Simulation summary

Task: estimate the harmonic transition-state theory on rev-vdW-DF2 result for the reaction Ru(dmpd)2* → Ru(CH3C(CH)CHC(CH2)CH3)(dmpd)* + H* on Ru(0001) precovered with 10.1 H per nm² (1.59 nm² cell, dmpd: 2,4-dimethylpentadienyl) (remark: this method missed its lab check on clean surfaces' barriers; the search may have missed a lower arrangement of the layer; any barrier to entering the layer is left out; may be too fast, as any rise to the separated fragments isn't counted).
Answer: log10 of the reactive sticking probability at 300 °C, assuming no blocking by the layer 0.0

Q: What does harmonic transition-state theory on rev-vdW-DF2 give for the reaction MoOCl4* → MoOCl3* + Cl* on Mo(321) precovered with 7.2 CO per nm² (1.11 nm² cell) (remark: this method missed its lab check on clean surfaces' barriers; the layer rearranges into a higher form than its reference, and a lower one may exist; any barrier to entering the layer is left out; may be too fast, as any rise to the separated fragments isn't counted)?
A: The log10 of the reactive sticking probability at 300 °C, assuming no blocking by the layer is 0.0.